r2SCAN+rVV10 predicts that zircon-type hafnium orthosilicate(110) surface has a surface formation energy of 1.74 J m-2.
r2SCAN predicts that the (11-21) surface of Mn2Ni3Ga (space group P63/mmc) has a surface formation energy of 2.02 J m-2.
r2SCAN+rVV10 predicts that CdMgSe2(112) surface (space group P-4m2) has a surface formation energy of 0.56 J m-2.
r2SCAN predicts that the (02-21) surface of ferroelectric LiTaO3 (space group R3c) has a surface formation energy of 1.39 J m-2.